Al4ZrGeS10 (Amm2, No. 38) was studied in hybrid DFT (HSE06), where its calculated band gap equals 1.4 eV.
RuCo2Ni2Si10 (R3m, No. 160) (-2.4% biaxial strain in the (0001) plane) was studied in DFT (PBEsol), where its volume equals 13 Å³/atom.
Within PET-OMat-S (machine-learned potential), PtCo3 (Pm-3m) is found to have a volume of 12 Å³/atom.
Within r²SCAN+D3(BJ), Bi4Se7S (Cm, No. 8) is found to have a lattice constant a of 16.68 Å, a lattice constant b of 4.143 Å, a lattice constant c of 12.01 Å, a density of 7.174 g/cm³, a mean distance to the nearest neighbour of 2.585 Å and a β of the conventional cell of 127.5 °.